- Si(100)-(2×1) with the dangling bond of every dimer atom saturated by one F, surface Si atom (bonded to 3 Si, and to O of the adsorbate; 1.5 Å below the adsorbate-free surface's top heavy atom) beside reacted Si(OEt)4 (split into C6H15FO3Si (with F from the slab, with no bond to the surface) and C2H5O (on Si)), θ = 0.85 nm⁻²: HSE06 ΔSCF on r²SCAN+rVV10 geometries (remark: its lab check passed, but had no case like this; other products may be lower) core-level Si 2p3/2 binding energy (from the vacuum level of the adsorbate-free surface, calibrated to one measured line) 106.36 eV, core-level Si 2p3/2 binding-energy shift (relative to the substrate's own line) 0.64 eV
- bare (111)-oriented platinum surface, Si atom (in ClH2Si; bonded to 2 H and Cl, and to Pt of the surface) of the adsorbed product of the step SiH2Cl2 → SiH2Cl* + Cl*, θ = 0.94 nm⁻²: r²SCAN ΔSCF on r²SCAN+rVV10 geometries (remark: its lab check passed, but had no case like this; the program warned about the relaxation's electronic state; the product may have lower forms) core-level Si 2p3/2 binding energy (from the Fermi level, calibrated to one measured line) 100.15 eV
- a-SiO$_{2}$ (4.1 OH/nm²), Si atom (in a molecule with no bond to the surface; bonded to 4 I) of intact adsorbed SiI4, θ = 0.69 nm⁻²: PBEsol ΔSCF on r²SCAN+rVV10 geometries (remark: its lab check passed, but had no case like this; one small patch, and a learned potential made the glass; the surface is metastable, as it has a lower form) core-level Si 2p3/2 binding energy (from the vacuum level of the adsorbate-free surface, calibrated to one measured line) 107.96 eV, core-level Si 2p3/2 binding-energy shift (relative to the substrate's own line) -0.62 eV
- clean β-Si$_{3}$N$_{4}$(0001) surface, surface Si atom (bonded to 3 N, and to F of the adsorbate; 0.4 Å below the adsorbate-free surface's top heavy atom) beside intact adsorbed hexafluorobutadiene, θ = 0.67 nm⁻²: HSE06 ΔSCF on r²SCAN+rVV10 geometries (remark: its lab check passed, but had no case like this; the surface is metastable, as it has a lower form; at best metastable, as a reacted form is lower) core-level Si 2p3/2 binding energy (from the vacuum level of the adsorbate-free surface, calibrated to one measured line) 109.03 eV, core-level Si 2p3/2 binding-energy shift (relative to the substrate's own line) 2.22 eV
- bare 4H-SiC(11-20), surface Si atom (bonded to 3 C, and to O of the adsorbate; 0.1 Å above the adsorbate-free surface's top heavy atom) beside reacted H2O (split into OH (on Si) and H (on C)), coverage 0.93 per nm²: HSE06 ΔSCF on r²SCAN+rVV10 geometries (remark: other products may be lower) core-level Si 2p3/2 binding energy (from the vacuum level of the adsorbate-free surface, calibrated to one measured line) 105.35 eV, core-level Si 2p3/2 binding-energy shift (relative to the substrate's own line) -0.21 eV
- amorphous HfO2 with 6.7 F per nm², Si atom (bonded to 3 C and Cl) of intact adsorbed SiMe3Cl, coverage 0.84 per nm²: r²SCAN ΔSCF on r²SCAN+rVV10 geometries (remark: its lab check passed, but had no case like this; one small patch, and a learned potential made the glass; the surface is metastable, as it has a lower form) core-level Si 2p3/2 binding energy (from the vacuum level of the adsorbate-free surface, calibrated to one measured line) 107.23 eV
- bare NiSi(010), in the setting Pnma, whose b is the shortest axis, surface Si atom (bonded to 6 Ni, and to Hf of the adsorbate; 1.4 Å below the adsorbate-free surface's top heavy atom) beside reacted HfI4 (split into HfI2 (on Ni and Si), I (on Ni) and I (on Si)), coverage 0.89 per nm²: r²SCAN ΔSCF on r²SCAN+rVV10 geometries (remark: its lab check passed, but had no case like this; the thin slab distorts; the surface is metastable, as it has a lower form; other products may be lower) core-level Si 2p3/2 binding energy (from the Fermi level, calibrated to one measured line) 99.50 eV, core-level Si 2p3/2 binding-energy shift (relative to the substrate's own line) -0.07 eV, initial-state part of the Si 2p3/2 shift (relative to the substrate's own line) -0.08 eV, final-state (screening) part of the Si 2p3/2 shift (relative to the substrate's own line) 0.01 eV
- uncovered (100) face of Si$_{0.5}$Ge$_{0.5}$, reconstructed into asymmetric dimers with primitive (2×2) periodicity, surface Si atom (bonded to Si and 2 Ge, and to Cl of the adsorbate; 0.6 Å below the adsorbate-free surface's top heavy atom) beside intact adsorbed AlCl3, θ = 0.82 nm⁻²: r²SCAN ΔSCF on r²SCAN+rVV10 geometries (remark: its lab check passed, but had no case like this; one random arrangement of the alloy) core-level Si 2p3/2 binding energy (from the vacuum level of the adsorbate-free surface, calibrated to one measured line) 104.90 eV, core-level Si 2p3/2 binding-energy shift (relative to the substrate's own line) 0.69 eV, initial-state part of the Si 2p3/2 shift (relative to the substrate's own line) 0.59 eV, final-state (screening) part of the Si 2p3/2 shift (relative to the substrate's own line) 0.10 eV
- pristine CoSi$_{2}$(111) terminated by a complete Si–Co–Si triple layer, surface Si atom (bonded to 3 Co, and to O of the adsorbate; 0.3 Å above the adsorbate-free surface's top heavy atom) beside intact adsorbed RuO4, θ = 0.91 nm⁻²: r²SCAN ΔSCF on r²SCAN+rVV10 geometries (remark: its lab check passed, but had no case like this; partly dissociated, with a bond stretched by over 18%; may be in another magnetic state; at best metastable, as a reacted form is lower; a bond of the surface opens) core-level Si 2p3/2 binding energy (from the Fermi level, calibrated to one measured line) 98.90 eV, core-level Si 2p3/2 binding-energy shift (relative to the substrate's own line) -0.49 eV, initial-state part of the Si 2p3/2 shift (relative to the substrate's own line) 0.02 eV, final-state (screening) part of the Si 2p3/2 shift (relative to the substrate's own line) -0.51 eV
- clean AlN(10$\bar{1}$0), Si atom (bonded to H and 3 Cl, and to N of the surface) of intact adsorbed SiHCl3, θ = 1.08 nm⁻²: HSE06 ΔSCF on r²SCAN+rVV10 geometries (remark: its lab check passed, but had no case like this; partly dissociated, with a bond stretched by over 18%; at best metastable, as a reacted form is lower) core-level Si 2p3/2 binding energy (from the vacuum level of the adsorbate-free surface, calibrated to one measured line) 108.06 eV
- clean TiN(100), Si atom (in SiH3; bonded to 3 H, and to 2 Ti of the surface) of the adsorbed product of the step Si2H6 → SiH3* + SiH3*, θ = 0.86 nm⁻²: r²SCAN ΔSCF on r²SCAN+rVV10 geometries (remark: its lab check passed, but had no case like this; the product may have lower forms) core-level Si 2p3/2 binding energy (from the Fermi level, calibrated to one measured line) 99.94 eV
- bare TiO$_{2}$ anatase (101) surface, Si atom (bonded to 2 N and 2 C) of intact adsorbed SiMe2(NMe2)2, θ = 0.86 nm⁻²: PBEsol ΔSCF on r²SCAN+rVV10 geometries (remark: its lab check passed, but had no case like this) core-level Si 2p3/2 binding energy (from the vacuum level of the adsorbate-free surface, calibrated to one measured line) 106.89 eV